First-principles data

| crystal | symmetry | case | theory | remark | result |
|---|---|---|---|---|---|
| In2Ga4Te3Se3 | #8 | 2D form, 2-layer slab | MACE-MPA-0+D3(BJ) (machine-learned potential) | - | cleavage energy Ecl 0.33 J/m^2 |
| A15 Mo3Sn | Pm-3n | - | PBEsol | - | average DOS within approximately ±0.4 eV of the Fermi level 0.578 states/eV per atom |
| YSc3Al4N8 | #8 | neutral Al vacancy (site 4 of 4), supercell of 48 atoms | r2SCAN | doubtful: the moment doesn't fit the electron count, so bands are partly filled on this k-mesh | net spin magnetisation per cell 2.122 Bohr magnetons; maximum spin magnetic moment on a single atom 0.455 Bohr magnetons |
| Pt2GeSi | Pmc21 | - | r2SCAN | - | average DOS within approximately ±0.4 eV of the Fermi level 0.245 states/eV per atom |
| TaMnB4 | #191 | neutral B vacancy, 48 atoms per supercell, pure elements as reference | TM | doubtful: it includes the strain energy of another functional's geometry | formation enthalpy 1.01 eV |
| Pd2Sn | #62 | - | PBEsol | - | average volume per atom 16.4 Å³ per atom |
| PtNi8 | #139 | (100)-oriented surface, 11.2 Å thin film | HSEsol | - | calculated Eg 0.00 eV |
| RhCoNiAl3 | #156 | (11-20)-oriented surface, 4.1 Å thin film | PBEsol | - | mean nearest-neighbour (NN) spacing 2.469 Å; slab thickness d between the centres of the outermost atoms 2.240 Å; shortest interatomic distance d_min 2.440 Å |